A surface Ir atom (bonded to O and 9 Ir, and to In of the adsorbate; 1.2 Å below the adsorbate-free surface's top heavy atom; one of 3 alike) beside intact adsorbed InMe3 on Ir(111) with a quarter monolayer of O adsorbed at fcc hollows in a (2×2) pattern (0.98 nm⁻² coverage) was studied in r²SCAN on r²SCAN+rVV10 geometries (remark: at best metastable, as a reacted form is lower), where its net Bader charge of the iridium atom in the ground state equals 0.17 e and its Bader charge on Ir in the core-hole state, including the charge of the hole equals 0.01 e.